DFT results

Q: What does r2SCAN give for K<sub>4</sub>Ga<sub>2</sub>O<sub>3</sub>(O<sub>2</sub>)<sub>2</sub> (P-1)?
A: The D<sub>calc</sub> is 3.29 g/cm3, the energy relative to competing phases is 144 meV atom⁻¹ and the cohesive energy (E<sub>coh</sub>) is 3.74 eV/atom.

Q: What does r2SCAN give for NiRuAl2 (Fm-3m)?
A: The D<sub>calc</sub> is 7.11 g/cm3, the energy relative to competing phases is 45 meV atom⁻¹, the cohesive energy (E<sub>coh</sub>) is 5.27 eV/atom and the N(E<sub>F</sub>) is 0.40 per eV per atom.

Task: estimate the r²SCAN+rVV10 result for Cs<sub>2</sub>GeCl<sub>4</sub> (Fmm2).
Answer: D<sub>calc</sub> 3.36 g/cm3, energy relative to competing phases 15 meV atom⁻¹ and cohesive energy (E<sub>coh</sub>) 3.35 eV/atom

Q: What does r²SCAN+rVV10 give for Cs<sub>6</sub>GaSb<sub>3</sub> (P2<sub>1</sub>/m)?
A: The D<sub>calc</sub> is 4.73 g/cm3, the energy relative to competing phases is -58 meV atom⁻¹ and the cohesive energy (E<sub>coh</sub>) is 2.24 eV/atom.

Task: estimate the r2SCAN result for Sr2TaN3 (Cmc21).
Answer: D<sub>calc</sub> 5.86 g/cm3, energy relative to competing phases -156 meV atom⁻¹ and cohesive energy (E<sub>coh</sub>) 5.68 eV/atom

Task: estimate the PBEsol result for Mn3ZnB4 (Pmmm, #47).
Answer: D<sub>calc</sub> 6.80 g/cm3, energy relative to competing phases 84 meV atom⁻¹ and N(E<sub>F</sub>) 0.48 per eV per atom

Q: What does r²SCAN+rVV10 give for In4TaF9 (P-43m)?
A: The D<sub>calc</sub> is 5.07 g/cm3, the energy relative to competing phases is 217 meV atom⁻¹ and the cohesive energy (E<sub>coh</sub>) is 4.28 eV/atom.

Q: What does r2SCAN give for Sn(PO<sub>4</sub>)F·H<sub>2</sub>O (P2<sub>1</sub>/c)?
A: The D<sub>calc</sub> is 3.53 g/cm3 and the cohesive energy (E<sub>coh</sub>) is 4.53 eV/atom.

Task: estimate the r²SCAN0 result for Mg7CdWO4(SO4)7 (Cm).
Answer: D<sub>calc</sub> 3.65 g/cm3 and energy relative to competing phases 21 meV atom⁻¹

Q: What does r²SCAN+rVV10 give for InGa<sub>3</sub>Sb<sub>2</sub>As<sub>2</sub> (C2)?
A: The D<sub>calc</sub> is 5.58 g/cm3, the energy relative to competing phases is 34 meV atom⁻¹ and the cohesive energy (E<sub>coh</sub>) is 3.22 eV/atom.

Task: estimate the r²SCAN+rVV10 result for GaAl<sub>3</sub>Sb<sub>4</sub> (Pmn2<sub>1</sub>).
Answer: D<sub>calc</sub> 4.56 g/cm3, energy relative to competing phases 12 meV atom⁻¹ and cohesive energy (E<sub>coh</sub>) 3.39 eV/atom

Task: estimate the r2SCAN result for BaTa8C8 (P-42m).
Answer: D<sub>calc</sub> 11.18 g/cm3, energy relative to competing phases 160 meV atom⁻¹, cohesive energy (E<sub>coh</sub>) 7.93 eV/atom and N(E<sub>F</sub>) 0.41 per eV per atom

Q: What does r²SCAN+rVV10 give for LiAg<sub>7</sub>Hg<sub>3</sub>Sn<sub>4</sub>TcTe<sub>8</sub>Se<sub>8</sub> (P1)?
A: The D<sub>calc</sub> is 6.22 g/cm3, the energy relative to competing phases is 126 meV atom⁻¹ and the cohesive energy (E<sub>coh</sub>) is 2.95 eV/atom.

Task: estimate the r²SCAN+rVV10 result for tetragonal LaBiOS<sub>2</sub>.
Answer: D<sub>calc</sub> 6.26 g/cm3, energy relative to competing phases -5 meV atom⁻¹ and cohesive energy (E<sub>coh</sub>) 5.12 eV/atom

Q: What does r²SCAN+D4 give for Ge2As2Te5 (P-3m1)?
A: The D<sub>calc</sub> is 6.28 g/cm3 and the energy relative to competing phases is 39 meV atom⁻¹.
Measurements on Ge2As2Te5 (P-3m1) find a density of 6.3 g/cm³ (trigonal, X-ray density).

Q: What does r2SCAN give for V<sub>8</sub>PtSi<sub>7</sub>As<sub>8</sub> (P-4m2)?
A: The D<sub>calc</sub> is 6.65 g/cm3, the cohesive energy (E<sub>coh</sub>) is 4.54 eV/atom and the N(E<sub>F</sub>) is 0.34 per eV per atom.